Simulation summary

1. H/TiN(100) at a coverage of 16.8 atoms/nm² on the initially bare surface, recoil ejection of NH3 from the surface, kick along the outward normal to the group NH3 as a whole, which has 1 N-Ti bond to the surface and whose N lies 0.49 Å below the highest atom, 0.71 nm² cell at 0 K, one trajectory after a recoil of 1.636 eV: r2SCAN molecular dynamics (remark: may be off, as the trajectory didn't conserve energy well) atomic-sphere magnetic moment of the NH3 group at t = 13.3 fs 0.00 μ_B, atomic-sphere magnetic moment of the NH3 group at t = 28.3 fs 0.00 μ_B, atomic-sphere magnetic moment of the NH3 group at t = 49.3 fs 0.00 μ_B, atomic-sphere magnetic moment of the NH3 group at t = 76.3 fs 0.00 μ_B, atomic-sphere magnetic moment of the NH3 group at t = 106.3 fs 0.00 μ_B